Calculated properties

When CuIn (Pm-3m) (constrained to the AgIn lattice) is calculated with DFT-PBE, the N(E) within ~0.2 eV of EF is 0.445 states/eV per atom, the avg. Fermi velocity vF is 11.15 10⁵ m/s, the C11 is 20.06 GPa, the C12 is 19.49 GPa and the C44 is -10.85 GPa.

We ran revPBE on Ni2CuSn (Fm-3m) and found that its N(E) within ~0.2 eV of EF is 0.539 states/eV per atom and its avg. Fermi velocity vF is 6.203 10⁵ m/s.

When Mn2PCl (P3m1) (spin-unpolarized) is calculated with PW91, the N(E) within ~0.2 eV of EF is 0.973 states/eV per atom and the avg. Fermi velocity vF is 1.853 10⁵ m/s.

When rock salt scandium monoantimonide is calculated with DFT-PBEsol, the N(E) within ~0.2 eV of EF is 0.186 states/eV per atom and the avg. Fermi velocity vF is 6.526 10⁵ m/s.

When CaIn2C2 (P2/m) is calculated with DFT (LDA), the N(E) within ~0.2 eV of EF is 0.291 states/eV per atom.

We ran LDA (VWN) on Ta4WC5 (I4/m) and found that its N(E) within ~0.2 eV of EF is 0.350 states/eV per atom.

We ran PBE+D2 on In2PAs (R-3m) and found that its N(E) within ~0.2 eV of EF is 0.560 states/eV per atom and its avg. Fermi velocity vF is 6.689 10⁵ m/s.

We ran DFT (LDA) on Co7Ni (Pmm2) ((001) in-plane biaxial strain of -1.5%) and found that its N(E) within ~0.2 eV of EF is 0.816 states/eV per atom, its spin polarization P close to the Fermi level is -63.22 % and its largest on-site spin moment is 1.646 μ_B.

We ran BLYP on Pt2PdNiSi4 (Pm) (+3.6% shear deformation between [100] and [010]) and found that its N(E) within ~0.2 eV of EF is 0.309 states/eV per atom, its strain energy is 2.952 meV atom⁻¹ and its tangential stress is 1.690 GPa.

We ran DFT-PBEsol on NbN (P63mc) and found that its N(E) within ~0.2 eV of EF is 0.290 states/eV per atom and its avg. Fermi velocity vF is 3.307 10⁵ m/s.

We ran DFT (LDA) on titanium disilicide (Fm-3m) and found that its N(E) within ~0.2 eV of EF is 1.155 states/eV per atom, its avg. Fermi velocity vF is 3.303 10⁵ m/s and its largest on-site spin moment is 0.000 μ_B.

We ran PBE+D3(BJ) on HfTaSe4 (C2/m) ((001) in-plane biaxial strain of -1%) and found that its N(E) within ~0.2 eV of EF is 0.346 states/eV per atom, its strain energy is 1.345 meV atom⁻¹ and its average in-plane normal stress (+ tensile, − compressive) is -0.970 GPa.